Pb3GeO8 (R-3) by DFT (r2SCAN) (remark: doubtful: the cell and its end members may not have kept one structure) → mixing enthalpy with respect to Pa-3 PbO2 and Pa-3 GeO2 9.888 meV atom⁻¹